Computed values

At the DFT (r2SCAN) level, a pair of boron and hydrogen interstitials in cubic copper (Cu) in Fm-3m (3.72 Å pair in a 108-site cell, first shells of 6 Cu for B and 6 Cu for H, 1 host atom common to both) shows a change in total relaxation volume on association of the two defects of 0.3 Å^3, a largest displacement among the host lattice atoms of 0.23 Å, a Bader charge on B of -0.25 e, a minimum B-Cu distance of 1.92 Å, a Bader charge on H of -0.29 e and a minimum H-Cu distance of 1.77 Å. According to optB88-vdW//rev-vdW-DF2, the reaction Mo((CH3)3CNH)((CH3)3CN)(NH)* → Mo((CH3)3CN)(NH)* + (CH3)3CNH* on Mo/N-terminated β-Mo2N(001) (remark: the same calculation in rev-vdW-DF2 missed its lab check; the program warned about an electronic state) has a barrier height from the adsorbed reactant to the transition state of 0.57 eV. According to DFT (PBEsol), Al vacancy in ZrAl in Cmcm (remark: the same calculation in r2SCAN missed its lab check on diffusion in compounds) has a defect formation energy (effective), E_f^eff, for the on-stoichiometry crystal at 300 °C of 2.18 eV. According to RPBE//rev-vdW-DF2, CH2CH adsorbed on Ir(111) precovered with 3.9 C per nm² (1.03 nm² cell) (remark: the same calculation in rev-vdW-DF2 missed its lab check on clean surfaces; an adsorbed state may be short-lived; the search may have missed a lower arrangement of the layer) has a ΔE_ads relative to the clean surface (positive = weaker adsorption) of 0.42 eV. According to DFT (r2SCAN), the bcc Mo(110) / 15 atomic planes of N-terminated rock-salt TiN(111) / bcc Mo(110) junction (listed from the bottom up, matched at 10:9:10 surface cells, strained by up to 0.9%, close-packed rows parallel) (remark: an idealized interface) has a σ_Bader(Mo, bottom) of 9.8 e/nm², a net Bader charge per unit area of the TiN of -19.6 e/nm² and a Bader charge per area on the upper Mo (positive = electron loss) of 9.8 e/nm². At the r2SCAN+rVV10 level, single Y atom on freestanding pristine monolayer GaS (remark: this method missed its lab check; a lower state that displaces an atom of the sheet isn't counted) shows a maximum binding energy over all sites, relative to the free atom (positive = bound) of 2.76 eV and a most favorable site energy measured from bulk yttrium of 1.57 eV. At the ωB97M-V/SMD//B3LYP-D4 level, the first intermediate in the aqueous cleavage of the Si-O bond of Si(OH)2F-OSi(OH)3 (a cluster model of SiO2) by water (helped by NH4⁺) (3 further explicit waters, etchant at 1 mol/L, associative path; at this point: adduct) shows a Wiberg index of the scissile Si–O bond to the leaving group of 0.69, an IAO net charge q(Si) of the central atom of 1.94 e and an IAO partial charge of the leaving oxygen atom of -1.02 e. According to hybrid DFT (HSE06), H interstitial near the amorphous ZrO2/amorphous Al2O3 interface (on the a-ZrO2 side, 2.8 Å from interface 1, bonds: 1 O at charge +1, 2 Zr at charge -1) (remark: one site in one model; its depth differs with its charge; this method missed its lab check) has an Et − Ev (+1/-1), a-ZrO2 of 3.96 eV, a thermodynamic transition level (+1/-1), energy below the conduction band minimum of amorphous ZrO2 of 1.11 eV, an Et − Ev (+1/-1), a-Al2O3 of 3.99 eV and a thermodynamic transition level (+1/-1), energy below the conduction band minimum of amorphous Al2O3 of 1.44 eV. At the DFT (r2SCAN) level, Fe migration by the vacancy mechanism in bixbyite In2O3 in Ia-3 (path: the lowest for long-range travel, on In's site, paired with a vacancy of In, charge -3) (remark: a rival form or path lies close; not checked against measurements) shows an activation volume for migration (positive when the barrier increases with pressure) of -0.5 Å^3. According to transition-state theory on r2SCAN+rVV10, the reaction [C2H5O]* + Ru(EtCp)2 → EtCp* + [C2H5O]Ru(EtCp) (Ru(EtCp)2 = bis(ethylcyclopentadienyl)ruthenium) at a full inhibitor layer of ethanol (bound by EtOH → C2H5O* + ½ H2; 5.7 per nm²), less one molecule per cell, on Ru (0001), bare (A = 1.57 nm², P = 10 Pa) (remark: not checked against measurements; from a constrained structure, not a true saddle; the separated products may be too high; with estimated vibrations) has a log10(r_net / s⁻¹) per site at 150 °C, competing reactions neglected of -26.2, a log10(r_net / s⁻¹) per site at 250 °C, competing reactions neglected of -21.5 and a log10(r_net / s⁻¹) per site at 350 °C, competing reactions neglected of -18.3. According to RPBE//rev-vdW-DF2, the reaction CpH* → (Cp)* + H* on Si-terminated PtSi(011) (axes b < a < c) (remark: not checked against measurements) has a reaction energy relative to isolated adsorbed species, without coadsorbate interactions of 0.28 eV. According to ωB97M-V/SMD//B3LYP-D4, H3PO4 attack on an In(OH)2(H2O)-NH2 cluster representing InN with In–N bond rupture in aqueous medium (plus 3 explicit H2O, etchant conc. 1 M, route beginning with attachment of the incoming group to the metal) (remark: this method missed its lab check; the metal has fewer neighbors than in many solids, so may react far more easily than its film; the metal may hold too few waters; ωB97M-V's barriers on metals are below measured ones) has a ΔG‡ component at 25 °C from the electronic energy in vacuum of 52.8 kJ/mol, a contribution of implicit solvation to the free energy of activation at 25 °C of 9.6 kJ/mol, a ZPE contribution to ΔG‡ at 25 °C of -1.4 kJ/mol, a thermal enthalpy contribution to the Gibbs free energy of activation at 25 °C of -1.8 kJ/mol and an activation entropy term −TΔS‡ at 25 °C of 3.5 kJ/mol. At the DFT (r2SCAN) level, an O atom (neighbours Ga at 1.83 Å (which has 3 O), Zn at 1.93 Å (4 O), Zn at 1.96 Å (4 O); 2.92 Å from the defect) at an O vacancy (charge +1; the missing O was bonded to 1 Ga and 3 Zn; nearest metals Ga at 2.0 Å, Zn at 2.2 Å, Zn at 2.3 Å, Zn at 2.7 Å and Zn at 3.3 Å) in non-crystalline Ga-Zn oxide of metal composition Ga:Zn = 1:2 (remark: not checked against measurements; a learned potential made the glass; this form is never the stable one in HSE06) shows a ¹⁷O isotropic hyperfine coupling constant of -62.9 MHz, a ¹⁷O hyperfine principal value (smallest in magnitude) of -46.9 MHz, an oxygen-17 principal hyperfine parameter A of intermediate magnitude of -47.5 MHz and a largest-magnitude ¹⁷O A-tensor principal component of -94.3 MHz. According to r2SCAN+rVV10, BH3-adsorbed hydroxylated anatase TiO2 (001) surface, 4.7 terminal OH groups/nm² (not dissociated, surface concentration 0.78E14 cm-2) (remark: the real surface's reconstruction is left out; at best metastable, as a reacted form is lower in r2SCAN+rVV10) has an adsorbate charge state from Bader charge analysis (net charge, electron gain negative) of 0.13 e and a vacuum level shift upon adsorption of 0.19 eV. At the DFT (r2SCAN) level, an O atom (bonded to 3 In and 1 Ga; to 3 In without the defect; 3.04 Å from the defect) at an O vacancy holding one H (charge +1; as H on metal; the missing O was bonded to 3 Ga and 1 Zn; nearest metals Ga at 2.1 Å, Zn at 2.2 Å, Ga at 2.4 Å, Ga at 2.5 Å and Ga at 3.1 Å) in InGaZnO4 in a low-density amorphous state at 5.53 g/cm³ (remark: such values missed their lab check; a learned potential made the glass; the structure isn't a minimum in HSE06) shows a ¹⁷O quadrupolar coupling constant C_Q of 2.26 MHz and an EFG asymmetry parameter η of 0.64. According to scalar-relativistic CCSD(T), the isolated neutral Co–Re diatomic system (most stable electronic state found, E = 0 for the dissociated atoms) (remark: not checked against measurements; lacks spin-orbit coupling, which matters here) has a pair potential V(r) at r = 1 Å of 134.8 eV, a pair potential V(r) at r = 1.1 Å of 80.03 eV, a pair potential V(r) at r = 1.2 Å of 47.09 eV, a pair potential V(r) at r = 1.3 Å of 27.42 eV, a pair potential V(r) at r = 1.4 Å of 15.88 eV and a pair potential V(r) at r = 1.5 Å of 9.310 eV. At the DFT (r2SCAN) level, tetragonal SnO2 (P42/mnm) doped with 8.6×10²⁰ cm⁻³ H (1.56% of the O sites) (without spin-orbit coupling, periodic arrangement of neutral dopant atoms, undoped bulk r2SCAN cell dimensions) (remark: not checked against measurements) shows an EF − EC (rigid-band approximation, undoped host at the same electron concentration) of 1.115 eV and a density of states at EF with the host bands unperturbed and EF shifted to give the same electron concentration of 1.5e+21 per eV per cm³. According to r2SCAN-D4/SMD//B3LYP-D4, aqueous-phase Si–Si bond scission by water (aided by H3PO4) in the SiH(SiH3)(OH)-SiH3 cluster model of Si (with 3 extra explicit water molecules and 1 M etchant, via an associative route) (remark: this method missed its lab check) has a complexation free energy at 25 °C (reactant complex minus separated reactants) of 8.6 kJ/mol, a G(TS1) − G(separated reactants) for Si–O bond formation with H transfer at 25 °C of 78.4 kJ/mol, a Gibbs free energy of the intermediate (adduct) relative to the separated reactants at 25 °C of 78.6 kJ/mol, a Gibbs free energy change from the separate reactants to transition state 2 (Si–Si bond rupture with 2 H transfers) at 25 °C of 101.4 kJ/mol and a Gibbs energy ΔG of the post-reactive complex relative to the reactants at infinite separation (25 °C) of -63.6 kJ/mol. According to DFT (r2SCAN), a Cl(i) center in cubic osmium monosilicide (OsSi) in Pm-3m (remark: not checked against measurements; may not be converged with the cell's size) has a formation energy above that of the most favorable Cl site, at the Os-rich extreme where the formation energy of a native defect falls to zero of 5.34 eV, a formation energy above that of the most favorable Cl site, at the Si-rich extreme where the formation energy of a native defect falls to zero of 5.41 eV and a defect formation energy relative to the lowest-energy Cl site, with chemical potentials halfway between their extremes of 4.61 eV. At the RPBE//rev-vdW-DF2 level, Al(N(CH3)2)F2 fragment on the aluminum/Ir-terminated IrAl(110) surface (remark: the same calculation in rev-vdW-DF2 missed its lab check) shows an adsorption energy, with more negative values meaning stronger binding of -1.47 eV and a formation energy relative to Al(s), CH4(g), NH3(g), HF(g) and H2(g) of -1.87 eV. At the rev-vdW-DF2 level, an ordered monolayer of the thiol C12H10S (R-SH → RS* + ½ H2, R = biphenyl-4-yl) on bare (110)-oriented tungsten surface (coverage 3.54 molecules nm⁻², 1 per surface cell) (remark: this kind of calculation missed its lab check; such changes were mostly too negative) shows a work function change upon coating of -1.48 eV. At the ωB97M-V//ωB97X-D3(BJ) level, the unimolecular decomposition TeHI⁻ → I + TeH⁻ in vacuum (remark: not checked against measurements) shows a D(0 K) of 1.45 eV. According to DFT (r2SCAN), the γ-line for a rigid shift of 1/3[2-1-10] on the (0001) plane of hexagonal indium(III) nitride (InN) in P63mc (shuffle set) has a magnitude of the slip displacement vector of 3.548 Å. According to DD-RSH-CAM, an Au(Hf) center in ferroelectric orthorhombic hafnium dioxide has a shortest Au–O bond length, q = -2 of 2.07 Å, a Δr(Au) from the lattice site, q = -2 of 0.24 Å, a shortest Au–O bond length, q = -3 of 2.09 Å and a Δr(Au) from the lattice site, q = -3 of 0.96 Å. According to ωB97M-V/SMD//B3LYP-D4, the first transition state of In-P bond breaking in the aqueous etching of InP by HBr (modeled with the InCl2(H2O)-PH2 cluster) (3 further explicit waters, etchant at 1 mol/L, its parts already together, a path on which the metal first binds the new group; at this point: In-Br forms) has a Wiberg index of the scissile In–P bond to the leaving group of 0.93, an IAO net charge q(In) of the central atom of 1.01 e, an IAO partial charge of the leaving phosphorus atom of -0.22 e and an In-Br WBO (bond being formed) of 0.23. At the rev-vdW-DF2 level, Al(CH3)ClI* dissociation to Al(CH3)Cl* + I* on the Al3Sc(111) surface exposing both Al and Sc (remark: this method missed its lab check) shows a barrier height from the adsorbed reactant to the transition state of 0.07 eV and a transition-state energy referenced to the vapor-phase reactant of -2.01 eV. According to LAK ΔSCF on r2SCAN geometries, an O atom (bonded to 3 Hf at 2.13 to 2.18 Å and 1 La at 3.04 Å; bonded to the added La; 4.8 Å into the amorphous HfO2 from the electrode's outer plane) at La on Hf's site (2.9 Å into the amorphous HfO2 from the electrode's outer plane) in a stack of TiN(001)/a-HfO2/TiN(001) MIM structure with 5.2 added oxygen atoms per nm² (remark: atoms' shifts narrowly missed their lab check; one small model of the interface; the stack has a lower, rebuilt form; includes a wider rearrangement of the stack; atoms move off their sites; the shift's zero is unsure by a few tenths of an eV) has an O 1s XPS peak shift toward higher binding energy relative to the mean line of defect-free a-HfO2 at 3–5.5 Å from the metal of 0.22 eV. At the PBE0-D3(BJ) level, the gas-phase reaction SnMe3(SMe) → SnMe3 + SMe (remark: not checked against measurements) shows a bond dissociation energy at 298 K (as an enthalpy) of 293.6 kJ/mol and a ΔrS(298 K, 1 bar) of 157 J/(mol K). At the DD-RSH-CAM level, W on Al's site in wurtzite AlN in P63mc shows a shortest W–N bond length, q = +3 of 1.86 Å, a Δr(W) from the lattice site, q = +3 of 0.04 Å, a shortest W–N bond length, q = +2 of 1.89 Å, a Δr(W) from the lattice site, q = +2 of 0.11 Å, a shortest W–N bond length, q = +1 of 1.97 Å and a Δr(W) from the lattice site, q = +1 of 0.18 Å. At the r2SCAN+rVV10//rev-vdW-DF2 level, the reaction CH2NH2* → CHNH2* + H* on Si-terminated IrSi(011) (axes b < a < c) (remark: the same calculation in rev-vdW-DF2 missed its lab check) shows a barrier height from the adsorbed reactant to the transition state of 0.88 eV. According to ωB97M-V/SMD//B3LYP-D4, Zr–O bond cleavage by H3PO4 in the zirconium silicate cluster model Zr(OH)3-OSi(OH)3 in aqueous solution (explicit solvation by 3 extra H2O, etchant conc. 1 M, alternate mechanism to the lowest found, via initial addition of the new ligand to the metal) (remark: this method missed its lab check; the metal has fewer neighbors than in many solids, so may react far more easily than its film; the metal may hold too few waters; ωB97M-V's barriers on metals are below measured ones; forms with a further bridge, which can be much lower, were left out) has a largest free energy barrier at 25 °C measured from the reactants or any preceding minimum of 51.0 kJ/mol. At the PBEsol on r2SCAN geometries level, antimony interstitial in amorphous SiO2 (averaged over the lowest-energy site in each cell) (remark: not checked against measurements; a learned potential made the glass) shows a (3+/2+) charge transition level above the VBM of 0.50 eV, a (2+/+) charge transition level above the VBM of 1.32 eV, a (+/0) charge transition level above the VBM of 2.57 eV and a (0/−) charge transition level above the VBM of 4.38 eV.